formula, symmetry, case, functional, remark, result
an extra Rh atom in amorphous Ru70Ta30, -, "relaxed from the largest voids, mean over sites", PBEsol on r2SCAN geometries, not checked against measurements; a learned potential made the glass, solution energy (against bulk Rh) -0.33 eV
single Y atom on freestanding monolayer 1H-MoSe2 with a V_Mo defect, -, -, RPBE on r2SCAN+rVV10 geometries, not checked against measurements; a trap on the path costs more to leave; leaving the opening costs more, barrier to pass through the sheet from where it lands 0.18 eV
the gas-phase reaction InMe(NMe2)2 → In(NMe2)2 + Me, -, -, a collision-limit estimate on CCSD(T)//PBE0-D3(BJ), not checked against measurements; the program warned about an electronic state, log10 of an upper bound on the high-pressure rate constant in s⁻¹ (200 °C) -11.2; log10 of an upper bound on the high-pressure rate constant in s⁻¹ (300 °C) -6.1; log10 of an upper bound on the high-pressure rate constant in s⁻¹ (400 °C) -2.5
wurtzite InN, P63mc, "Sn on In's site, charge +1, no free-carrier scattering, 1e20 defects/cm³", r2SCAN + T-matrix and Boltzmann transport, this method missed its lab check on dopants that give free carriers; the defect's scattering is probably a little low, lattice thermal conductivity at 300 K (perpendicular to c) 94.9 W/(m K); lattice thermal conductivity at 300 K (along c) 102 W/(m K)
the gas-phase dissociative electron attachment e⁻ + PbCl4 → PbCl3⁻ + Cl, -, -, CCSD(T)//ωB97X-D3(BJ), not checked against measurements, thermochemical threshold energy at 0 K -2.29 eV
amorphous In-Ga-Zn oxide (In:Ga:Zn = 1:3:2), -, "Ga atom (neighbours O at 1.83, 1.83, 1.92 and 2.02 Å; nearest metal Zn at 2.89 Å; 2.49 Å from the defect) at an O vacancy (charge +2; the missing O was bonded to 1 In and 3 Ga; nearest metals Ga at 2.2 Å, In at 2.3 Å, Ga at 2.5 Å, Ga at 2.6 Å and Ga at 3.0 Å)", r2SCAN ΔSCF, "not checked against measurements; a learned potential made the glass; without the cell's charged background, about 0.2 eV higher per unit of positive charge", core-level Ga 2p binding-energy shift (relative to its element's mean in the defect-free film) 0.55 eV
"O-covered Ir(111) (0.25 ML, fcc sites, 2×2)", -, "C atom (in CF; bonded to F, and to O and Ir of the surface) of reacted CF2 (split into CF (on Ir and O) and F (on Ir)), surface concentration Γ = 0.98 nm⁻²", r2SCAN ΔSCF on r2SCAN+rVV10 geometries, "its lab check passed, but had no case like this; other products may be lower", "core-level C 1s binding energy (from the Fermi level, calibrated to one measured line) 287.20 eV"
triclinic ordered Hf0.5Zr0.5O2, P-1, "S(O) center, chemically ordered alloy, 2i lattice site, neighbour shell of 1 Hf, 2 Zr and 1 O with mean radius 2.20 Å, atoms exchanged with the pure elemental phases", DFT-HSE06, not checked against measurements, formation energy with Fermi level in mid gap 4.96 eV; most stable charge with Fermi level in mid gap 0.00 e; formation energy with Fermi level at valence band top (charge +4) -2.41 eV; formation energy with Fermi level at valence band top (charge +2) 0.73 eV; formation energy with Fermi level at valence band top (charge 0) 4.96 eV
rupture of the Ge–H bond in GeH(GeH3)2-H (a cluster representing germanium) on reaction with HF2⁻ in aqueous medium, -, "explicit solvation by 4 extra waters, 1 molar etchant, direct channel, not via an adduct", PBE0-D3(BJ)/SMD//B3LYP-D4, this method missed its lab check, "Gibbs energy of the reactant complex relative to the separated reactants (25 °C) 25.5 kJ/mol; Gibbs energy of the transition state relative to the separated reactants (Ge-F forms, Ge-H breaks and H transfer, 25 °C) 133.8 kJ/mol; Gibbs energy of the product complex relative to the separated reactants (25 °C) 36.4 kJ/mol"
near-surface diffusion of atomic N into the Rh(111) slab, -, "1.8 nitrogen atoms nm⁻², surface to subsurface (depth ≤ 2.15 Å), most stable site in each region", BEEF-vdW on rescaled rev-vdW-DF2 geometries, -, overall barrier (without zero-point energy) 1.38 eV
the gas-phase ion-pair formation e⁻ + Fe(CO)(NO)2 → Fe(NO)2⁻ + CO⁺ + e⁻, -, -, PBE0-D3(BJ)//ωB97X-D3(BJ), not checked against measurements, thermochemical threshold energy at 0 K 14.16 eV
"loss of one H atom from adsorbed CNH to the Si/Ti-terminated Ti5Si3(0001) surface, leaving CN* and H*", -, -, harmonic transition-state theory on rev-vdW-DF2, this method missed its lab check on barriers; the program warned about an electronic state, "log10 of the forward rate constant in s⁻¹ (200 °C) 4.1; log10 of the forward rate constant in s⁻¹ (300 °C) 5.8; log10 of the forward rate constant in s⁻¹ (400 °C) 7.0; log10 of the backward rate constant in s⁻¹ (300 °C, per site at unit coverages) -5.7"
"Co(0001), with a full layer of H in fcc hollows", -, "reaction BuSH → SBu* + H* (by S-H scission; BuSH = butanethiol), 0.84 nm² cell", r2SCAN+rVV10, -, S-H distance at the transition state (a bond that the reaction breaks) 1.86 Å; lower bound on the transition state's imaginary frequency 457 cm-1; zero-point correction to the transition-state energy (relative to the separated reactants) -0.05 eV
the gas-phase dissociative ionization e⁻ + SnMe3(vinyl) → SnMe3⁺ + C2H3 + 2 e⁻, -, -, ωB97M-V//ωB97X-D3(BJ), not checked against measurements, thermochemical threshold energy at 0 K 9.62 eV
low-density amorphous InGaZnO4 (5.24 g/cm³), -, "O atom (bonded to 1 In and 2 Ga; 2.79 Å from the defect) at an O vacancy holding one H (charge -1; as H on metal; the missing O was bonded to 2 Ga and 1 Zn; nearest metals Ga at 1.8 Å, Zn at 2.0 Å, Ga at 2.8 Å, Zn at 3.1 Å and Zn at 3.6 Å)", DFT-r2SCAN, "not checked against measurements; a learned potential made the glass; it may ionize in a larger cell; metals trap two of the electrons, and in HSE06 such forms are almost never as stable as charge +1; without the cell's charged background, about 0.2 eV higher per unit of positive charge; with the core hole its sign may differ", initial-state O 1s binding-energy shift (relative to its element's mean in the defect-free film) 0.03 eV; initial-state O 1s binding-energy shift (relative to the same atom without the defect) 0.05 eV
the gas-phase dissociative ionization e⁻ + TiCl(NMe2) → TiCl + NMe2⁺ + 2 e⁻, -, -, ωB97M-V//ωB97X-D3(BJ), "not checked against measurements; unsure, as CCSD(T) disagrees; a ground state's spin is unsure; the ion is taken intact, though it has a lower isomer", thermochemical threshold energy at 0 K 12.31 eV
Cu2O(100) with 5.6 bridging OH per nm² (a model of copper's native oxide), -, "reaction C2H5O* + H2 → EtOH + H* at a full inhibitor layer of ethanol (bound by EtOH + OH* → C2H5O* + H2O; 5.6 per nm²), 1.43 nm² cell, gas at 10 Pa", transition-state theory on rev-vdW-DF2//r2SCAN+rVV10, r2SCAN+rVV10 missed its lab check on layers' densities and losses, Arrhenius activation energy of the reaction from the adsorbed state (250 °C) 1.19 eV; log10 of the rate constant of the reaction from the adsorbed state in s⁻¹ (250 °C) -2.1; log10 of the reverse rate constant in s⁻¹ (250 °C) 9.2; log10 of the reaction probability per collision (250 °C) -14.1
gas-phase reaction WEtF5 → WF5 + Et, -, -, ωB97M-V//PBE0-D3(BJ), -, bond dissociation enthalpy at 298 K 183.2 kJ/mol; Gibbs energy of reaction at 298 K and 1 bar 123 kJ/mol; Gibbs energy of reaction at 500 K and 1 bar 81 kJ/mol; Gibbs energy of reaction at 700 K and 1 bar 41 kJ/mol
gaseous RuI⁻, -, "quintet, anion of: ruthenium monoiodide", PBE0-D3(BJ)//ωB97X-D3(BJ), "the triplet is spin-contaminated, so the true gap may differ much", electronic energy of the triplet relative to the quintet 0.29 eV
reaction Al(C2H5)(Cp)* → Al(Cp)* + C2H5* on Al-terminated Al3Ti(110), -, -, r2SCAN+rVV10//rev-vdW-DF2, the same calculation in rev-vdW-DF2 missed its lab check; the saddle has no imaginary mode on a rigid slab, activation barrier from the adsorbed reactant 0.04 eV
transition state of the gas-phase reaction HN(CH3)2 + Si(OH)(OSiH3)3 → H2O + Si(OSiH3)3(N(CH3)2), -, "singlet path, step 2 of 2; second reactant: a molecular model of a lone silanol; surface modeled: silica", ωB97X-D3(BJ), -, Si-N distance (bond that the reaction forms) 1.81 Å; Si-N Mayer bond order (bond that the reaction forms) 0.89
r-TiO2 (rutile phase), -, "(001) epi film, 25% of full strain to IrO2, SG P42/mnm, ideal rutile axes a ≤ b, single domain, 0 K, const. strain", DFT (LDA), the same calculation in r2SCAN+rVV10 missed its lab check; undoped rutile TiO2 comes out much too soft, permittivity between fields of ±1 MV/cm (normal to the film) 243; polarization induced by 1 MV/cm (normal to the film) 21.45 μC/cm²; energy density stored at 1 MV/cm (normal to the film) 9.93 J/cm³
V_O–2H complex near the interface of a-HfO2 on a-In3GaZn2O8, -, 2.9 angstroms inside the In3GaZn2O8 (amorphous) from interface 1, TASK, one site in one model; shallow levels aren't counted; the passivant doesn't stay bonded at the defect; includes a wider rearrangement of the stack, stable charge with the Fermi level at the VBM of amorphous In3GaZn2O8 4 e; stable charge with the Fermi level at the CBM of amorphous In3GaZn2O8 2 e
"O–Ru pair (neutral atoms, isolated)", -, "lowest electronic state obtained, classical binary collision, repulsive part of the potential only, oxygen on ruthenium at rest, incident energy in the lab frame", scalar-relativistic r2SCAN, not checked against measurements, nuclear stopping cross section (at 116 eV) 66.8 eV Å²; nuclear stopping cross section (at 347 eV) 127 eV Å²; nuclear stopping cross section (at 1158 eV) 221 eV Å²; nuclear stopping cross section (at 3475 eV) 302 eV Å²
M-phase (P21/c) ZrO2 (010) film with 6 layers of metal ions and vacuum on both sides, -, "1 × (O → NH) per face per cell, cell area 27 Å²", PBEsol on r2SCAN+rVV10 geometries, not checked against measurements, "surface energy (mean of both faces, relative to the crystal and free NH3 and H2O at 0 K) 2.01 J/m2; energy relative to the bulk monoclinic (P21/c) phase and free NH3 and H2O at 0 K 559.6 meV per cation; energy change from the bare film (per O replaced by NH, taking up NH3 and giving off H2O, negative if favorable) 1.131 eV"
"amorphous mixed oxide of indium, gallium and zinc in the atomic proportions 3:2:1", -, "O atom (bonded to 3 In and 1 Ga; 3.02 Å from the defect) at an O vacancy holding two H (charge +2; as one H on metal and a hydroxyl; the missing O was bonded to 2 In, 1 Ga and 1 Zn; nearest metals Ga at 1.9 Å, Zn at 2.4 Å, In at 2.7 Å, In at 3.0 Å and In at 3.7 Å)", LAK on r2SCAN geometries, "such values missed their lab check; a learned potential made the glass; the sign means little, as η is near 1", quadrupole coupling C_Q of ¹⁷O -2.55 MHz
quartz (silica), P3_221, "N(i) center, charge 0, spin 1/2, about C1 symmetry, nucleus: Si with 4 O at 1.61 to 1.62 Å, 2.74 Å from the atom with the most spin", PBEsol on HSE06 geometries, -, net spin on the atom (in its Voronoi cell) 0.002 electrons
gaseous RhF6, -, name: rhodium hexafluoride, ωB97M-V//ωB97X-D3(BJ), "not checked against measurements; probably too low, as the hole spreads too widely; spin-contaminated", vertical ionization energy 14.63 eV
cubic aluminum phosphide, -, Ru(Al) center, DFT-HSE06, -, highest stable charge 1 e; lowest stable charge -1 e
wurtzite AlN, P63mc, "Ir on Al's site, charge +2, no free-carrier scattering, 1e20 defects/cm³, averaged over directions", r2SCAN + T-matrix and Boltzmann transport, this method missed its lab check on dopants that give free carriers, lattice thermal conductivity at 300 K (with only the defect's mass change) 120 W/(m K)
dissociation step *Ru(OH)F4 → *RuF4 + *OH on the (0001) facet of Ru, -, -, r2SCAN+rVV10//rev-vdW-DF2, the same calculation in rev-vdW-DF2 missed its lab check, activation barrier from the adsorbed reactant 0.42 eV
the reaction RuCp2* + H* → Ru(Cp)* + CpH* on Al-terminated RuAl(100), -, -, rev-vdW-DF2, "this method missed its lab check; the path may rise further; only an estimate, as no saddle converged", activation barrier from the separately adsorbed reactants 1.71 eV